Computed values

Au₃Ti₂ (P4/nmm) by DFT (PBEsol) → net magnetic moment 0.1 μB per atom
Co₂TmB₂C (I4/mmm) by MS-PBEl → net magnetic moment 0.4 μB per atom [measured: Co2TmB2C (phase not stated): saturation moment per atom = 0.75 μB (0.65 K, at 15 T)]
FeSO₄ (Pmn2₁), (100) face, 5.9 Å thick by r2SCAN meta-GGA (remark: not the ground state) → net magnetic moment 0.7 μB per atom
NpTe (Fm3̄m) by r2SCAN meta-GGA (remark: doubtful: the run may have ended in a false, metastable or unconverged electronic or spin state) → net magnetic moment 2.2 μB per atom